Calculated properties

ordered In0.6Ga0.4Bi in R3m, no. 160
functional: PET-OMAD-S (machine-learned potential)
lowest zone-center optical phonon frequency (negative if imaginary): 18.41 cm-1

K2NaInF6 in I4/m
functional: revPBE0
lowest zone-center optical phonon frequency (negative if imaginary): -33.79 cm-1

NbSnS2Se2 in P-6m2, at 0.5 GPa
functional: DFT (LDA)
lowest zone-center optical phonon frequency (negative if imaginary): 43.97 cm-1

AlP3 in R-3m, no. 166
functional: PET-MAD-S 1.6 (machine-learned potential)
lowest zone-center optical phonon frequency (negative if imaginary): 153.8 cm-1

Sr5MgO6 in C2/m, +3% biaxial strain in the (100) plane
functional: DFT-r2SCAN
lowest zone-center optical phonon frequency (negative if imaginary): -133.3 cm-1
average high-frequency dielectric constant: 3.533
static refractive index n(0) averaged over directions: 1.880

Ag3In2Sr in P6/mmm, no. 191
functional: MACE-MPA-0 (machine-learned potential)
lowest zone-center optical phonon frequency (negative if imaginary): 16.88 cm-1

Tl2Zn in I4/mcm, no. 140
functional: DFT-HSE06
lowest zone-center optical phonon frequency (negative if imaginary): 36.43 cm-1

AlGa2In2Sb5 in R3m, no. 160
functional: PET-MAD-S 1.6 (machine-learned potential)
lowest zone-center optical phonon frequency (negative if imaginary): 27.49 cm-1

GaAlIn2As2Sb2 in Pm, no. 6, under biaxial strain of +3% in the (001) plane, other dimensions fixed
functional: PET-OMAD-S (machine-learned potential)
lowest zone-center optical phonon frequency (negative if imaginary): 45.40 cm-1

HfTiSSe3 in P3m1, no. 156, under an applied pressure of 1 GPa
functional: rVV10
lowest zone-center optical phonon frequency (negative if imaginary): 29.00 cm-1

GaTi2B6 in R-3m, no. 166
functional: PET-OMat-S (machine-learned potential)
lowest zone-center optical phonon frequency (negative if imaginary): 142.7 cm-1

NiRhMo in P6_3/mmc, no. 194, with the lattice vectors of TaRhNi
functional: PET-OMat-S (machine-learned potential)
lowest zone-center optical phonon frequency (negative if imaginary): -62.43 cm-1